[r²SCAN+SOC] CaPdIn5 (space group P4/mmm), Mg_In defect (11-fold site), 1 in 20 (remark: doubtful: it includes the strain energy of another functional's geometry): substitutional energy = -0.1 eV
[HSE06+D3(BJ)] AgS2 (space group Fmmm), Hg_Ag defect, 1 in 10 (remark: doubtful: it includes the strain energy of another functional's geometry): substitutional energy = 0.4 eV
[vdW-DF-cx] In3SbTe6 (space group P21/m), I substituting for Te (site 1 of 6), 1 in 24 (remark: doubtful: it includes the strain energy of another functional's geometry): substitutional energy = -0.3 eV
[HSE06] BaSr2CaTe4 (space group P2/m), Cl substituting for Te (next to 2 Ba, 1 Ca and 3 Sr), 1 in 16 (remark: doubtful: it includes the strain energy of another functional's geometry): substitutional energy = 0.2 eV
[HSE06] Hf2TlC MAX phase, Sn_Tl defect, 1 in 8: substitutional energy = -0.6 eV
[mBEEF] MgMoIr2 (space group P4/mmm), Ru substituting for Ir, 1 in 16 (remark: doubtful: it includes the strain energy of another functional's geometry): substitutional energy = 0.8 eV
[PBEsol] Ru2Al3 (space group I4/mmm), Mn_Al defect (next to 6 Al and 8 Ru), 1 in 15: substitutional energy = 1.3 eV
[SevenNet-0 (machine-learned potential)] ScHf2NbO8 (space group C2), N_O defect (4-fold site), 1 in 16: substitutional energy = 4.6 eV
[PBEsol] LiTl4F5 (space group I4/m), Cl_F defect (2-fold site), 1 in 15: substitutional energy = 2.4 eV
[PBEsol] AgAl4 (space group I4/mmm), Li_Ag defect, 1 in 5: substitutional energy = -0.4 eV
[LDA] orthorhombic silicon diarsenide (space group Pbam), Ga_Si defect (site 1 of 2), 1 in 16 (remark: doubtful: it includes the strain energy of another functional's geometry): substitutional energy = 0.1 eV
[r²SCAN+rVV10+SOC] Pb2Bi2S3Po2 (space group P-3m1), Se substituting for Po, 1 in 8 (remark: doubtful: it includes the strain energy of another functional's geometry): substitutional energy = -0.5 eV
[BEEF-vdW] Ag2Cu3 (space group P4/nmm), Zn_Ag defect (13-fold site), 1 in 16: substitutional energy = -0.2 eV
[r2SCAN] RuNi3Al4 (space group P4/mmm), Pt substituting for Ni (next to 8 Al and 6 Ni), 1 in 12: substitutional energy = -0.7 eV
[r2SCAN] ordered Hg0.5Zn0.5Se (space group #115), B at the Zn position, 1 in 8: substitutional energy = 3.1 eV
[PBEsol] BaAu2P4 (space group Fddd), Pb_P defect, 1 in 16: substitutional energy = 1.4 eV
[MACE-MPA-0 (machine-learned potential)] Hf4Mn (space group I4/m), Zr_Hf defect, 1 in 20: substitutional energy = 0.1 eV
[MS-PBEl] Y4AgIn (space group P4/mmm), Cu_Ag defect, 1 in 4 (remark: doubtful: it includes the strain energy of another functional's geometry): substitutional energy = 0.4 eV
[TM] MgLaPt (space group P4/nmm), Au substituting for Pt, 1 in 8: substitutional energy = 0.7 eV
[PBEsol] Ga5Al2Sb7 (space group Cm), Sn substituting for Ga (site 5 of 5), 1 in 15 (remark: doubtful): substitutional energy = 0.7 eV
[LDA] SiN2 (space group Pa-3), Au_Si defect, 1 in 8 (remark: doubtful: it includes the strain energy of another functional's geometry): substitutional energy = 8.0 eV
[PET-MAD-S 1.6 (machine-learned potential)] NaAg2Cl3 (space group I4/mmm), Br_Cl defect (next to 5 Ag and 1 Na), 1 in 15: substitutional energy = 0.3 eV
[r2SCAN] Ba4In2O (space group P21/m), C_O defect, 1 in 4: substitutional energy = 7.4 eV
[rVV10] cinnabar (mercuric sulfide), Mo_Hg defect, 1 in 12 (remark: doubtful): substitutional energy = 0.9 eV